First-principles data

With r2SCAN+U+rVV10, we obtain for triclinic HgVCl3 (P-1, #2) a formation energy per atom of -1.2 eV per atom.
Calculations on tetragonal NaBa2Al2H11 (I4/mmm, #139) with r2SCAN meta-GGA yield a formation energy per atom of -0.4 eV per atom.